| compound | space group | theory | formation energy from the elements [eV/atom] |
|---|---|---|---|
| Mo2NiRh9 | P-1, no. 2 | DFT-r2SCAN | -0.10 |
| K2Ge3As3 | Pnnm | r2SCAN+rVV10 | -0.39 |
| AgTcO4F | P-1, no. 2 | r2SCAN+rVV10 | -1.21 |
| SrLaAgZn | F-43m, no. 216 | DFT-r2SCAN | -0.24 |
| Ba2RuAuN | P4/mmm, no. 123 | r2SCAN+rVV10 | -0.59 |
| Y8Zn | I4/mmm, no. 139 | DFT-r2SCAN | 0.07 |
| Sr(SH)Br | P63mc | r2SCAN+rVV10 | -1.56 |
| Mg2NiSi | P63/mmc | DFT-r2SCAN | -0.28 |
| LaPt4Ga | Cmmm | DFT-r2SCAN | -0.98 |
| SrNi2Si2 | Cmcm, no. 63 | DFT-r2SCAN | -0.59 |
| Sc2MgRh3 | P4/mmm | DFT-r2SCAN | -0.93 |
| Tl2Y2PaSe6 | C2/m, no. 12 | r2SCAN+rVV10 | -1.59 |
| TiNb2C2 | C2/c, no. 15 | DFT-r2SCAN | -0.70 |
| Cs2CrSnCl6 | I4/mmm, no. 139 | r2SCAN+U+rVV10 | -1.71 |
| ScGa6 | P4/nbm, no. 125 | DFT-r2SCAN | -0.24 |
| BaSiSe3 | P2_1/c, no. 14 | r2SCAN+rVV10 | -1.27 |